Computed values

Cu-Co-Pt-Al compound Cu₂Co₂PtAl₅ (C2/m) by PBEsol → mean distance from the Cu site to its 14 nearest neighbours 2.706 Å